Calculated properties

Calculations on tetragonal Ca₅Au₂Sn (I4/mcm, No. 140) with r2SCAN meta-GGA yield an EFG tensor eigenvalue V_zz for Au of -12.3 ×10²¹ V/m², a gold electric field gradient (EFG) asymmetry parameter of 0.22, a modulus of the gold nuclear quadrupole coupling e²Qq/h of 162 MHz and a highest NQR transition frequency for Au of 81.8 MHz. With r2SCAN meta-GGA, we obtain for orthorhombic BaPd₅As₂ (Immm, No. 71) a lowest plasmon excitation energy of 18.76 eV and a spectral width of the indefinite-permittivity range of 0.00 eV. With r2SCAN with spin–orbit coupling, we obtain for orthorhombic W₂FeB₂ (Immm, No. 71) a magnetocrystalline anisotropy constant of 5.42 MJ/m³ and a magnetocrystalline anisotropy (MCA) of 1.7 meV per magnetic atom. Calculations on the 197Au Mössbauer parameters of rhombohedral AuHfN (R-3m, No. 166) with r2SCAN meta-GGA yield a gold quadrupole splitting Δ of -1.11 mm/s, an EFG tensor eigenvalue V_zz for Au of -10.4 ×10²¹ V/m² and a gold electric field gradient (EFG) asymmetry parameter of 0.00. Calculations on trigonal SrMnIrO₆ (P312, No. 149) with r2SCAN meta-GGA yield a critical temperature for antiferromagnetic order of 196 K, a mean-field ordering temperature of 440 K, a width of the magnon spectrum of 84 meV and a spin-wave velocity along the fastest direction of 25 km s⁻¹. With r2SCAN+rVV10, we obtain for La4SbP2 (Cmcm) a Drude plasma energy ħΩ_p of 1.88 eV, an rms Fermi velocity ⟨v_F²⟩^(1/2) of 2.59 ×10⁵ m/s, a ρ_0λ product of 38.3 ×10⁻¹⁶ Ω m², a ħω_p,min of 1.11 eV, a largest intraband plasma frequency of 2.33 eV and a ρλ along the most favorable axis of 25.4 ×10⁻¹⁶ Ω m². Calculations on Mg5Pd2AuIn2 (P4/mbm) with r2SCAN meta-GGA yield an EFG tensor eigenvalue V_zz for Au of -4.35 ×10²¹ V/m² and a gold electric field gradient (EFG) asymmetry parameter of 0.00. Calculations on Mn2Fe (I4/mmm) with r2SCAN with spin–orbit coupling yield an orbital moment μ_L of Mn for spins parallel to the c axis of 0.005 Bohr magnetons, an orbital moment μ_L of Fe for spins parallel to the c axis of 0.048 Bohr magnetons, an orbital magnetic moment of manganese with spins along the a axis of 0.005 Bohr magnetons and an orbital magnetic moment of iron with spins along the a axis of 0.049 Bohr magnetons. With r2SCAN meta-GGA, we obtain for rhombohedral Mg₄PdPt₂ (R-3m, No. 166) an EFG tensor eigenvalue V_zz for Pt of 1.20 ×10²¹ V/m² and a platinum electric field gradient (EFG) asymmetry parameter of 0.00. Calculations on trigonal K₃NaOs₂O₈ (P-3m1, No. 164) with r2SCAN meta-GGA yield a modulus of the osmium nuclear quadrupole coupling e²Qq/h of 98.1 MHz and a highest NQR transition frequency for Os of 49.0 MHz. Calculations on V5Mn4Ru (P4/mmm) with r2SCAN meta-GGA (remark: may be wrong, to judge by measurements) yield a Curie point of 2550 K, a mean-field ordering temperature of 3620 K, a Weiss temperature of -6160 K and a width of the magnon spectrum of 937 meV. With r2SCAN with spin–orbit coupling, we obtain for tetragonal Zr₅TaFe₄ (P4/mmm, No. 123) a magnetocrystalline anisotropy constant of 0.84 MJ/m³ and a magnetocrystalline anisotropy (MCA) of 0.22 meV per magnetic atom. With HSE06 hybrid DFT, we obtain for orthorhombic Sr₄PS₂ (Cmcm, No. 63) a calculated band gap of 0.6 eV. With r2SCAN meta-GGA, we obtain for monoclinic Sr₃PtAu₃ (C2/m, No. 12) an EFG tensor eigenvalue V_zz for Pt of 20.9 ×10²¹ V/m² and a platinum electric field gradient (EFG) asymmetry parameter of 0.33. Calculations on PrPt2 (Fd-3m) with PBE0 yield an E_form of -1.2 eV per atom. Calculations on tetragonal LuTi₂Ga₄ (I4/mmm, No. 139) with r2SCAN meta-GGA yield a critical temperature for antiferromagnetic order of 117 K. With r2SCAN meta-GGA, we obtain for tetragonal Fe₄Pd₅Au (P4/mmm, No. 123) an EFG tensor eigenvalue V_zz for Au of 5.36 ×10²¹ V/m², a gold electric field gradient (EFG) asymmetry parameter of 0.00, a modulus of the gold nuclear quadrupole coupling e²Qq/h of 70.9 MHz and a highest NQR transition frequency for Au of 35.5 MHz. With r2SCAN meta-GGA, we obtain for the 197Au Mössbauer parameters of tetragonal Ba₂AuZn₃Ga₄ (P-4m2, No. 115) a gold quadrupole splitting Δ of 0.54 mm/s, an EFG tensor eigenvalue V_zz for Au of 5.13 ×10²¹ V/m² and a gold electric field gradient (EFG) asymmetry parameter of 0.00. Calculations on YRu3Ga2 (P6/mmm) with r2SCAN with spin–orbit coupling yield an orbital moment μ_L of Y for spins parallel to the c axis of -0.010 Bohr magnetons, an orbital moment μ_L of Ru for spins parallel to the c axis of 0.069 Bohr magnetons, an orbital moment μ_L of Ga for spins parallel to the c axis of -0.001 Bohr magnetons, an orbital magnetic moment of yttrium with spins along the a axis of -0.015 Bohr magnetons, an orbital magnetic moment of ruthenium with spins along the a axis of 0.061 Bohr magnetons and an orbital magnetic moment of gallium with spins along the a axis of -0.004 Bohr magnetons. With HSE06 with spin–orbit coupling, we obtain for mobile holes (h⁺) in triclinic LaNbO₃(TeO₃) (P-1, No. 2) a thermoelectric power at 300 K and a carrier density of 1e+21 cm⁻³ of 94 μV K⁻¹. With r2SCAN meta-GGA, we obtain for the 197Au Mössbauer parameters of tetragonal Ti₃Mo₂Au (P4/mmm, No. 123) a gold quadrupole splitting Δ of -3.03 mm/s, an EFG tensor eigenvalue V_zz for Au of -28.6 ×10²¹ V/m² and a gold electric field gradient (EFG) asymmetry parameter of 0.00. Calculations on ZrRu3B2 (P6/mmm) with r2SCAN meta-GGA yield a universal elastic anisotropy index of 0.20. Calculations on monoclinic ordered AgSe₀.₅S₁.₅ (Cc, No. 9) with r2SCAN meta-GGA yield an rms atomic displacement of silver per Cartesian direction at 0 K of 0.058 angstrom, an rms atomic displacement of selenium per Cartesian direction at 0 K of 0.046 angstrom and an rms atomic displacement of sulfur per Cartesian direction at 0 K of 0.058 angstrom. With r2SCAN with HSE06 band edges, we obtain for Ni on Mg's site in Ba3MgSb2O9 (P63/mmc) a number of unpaired electrons per defect of charge -2 of 2.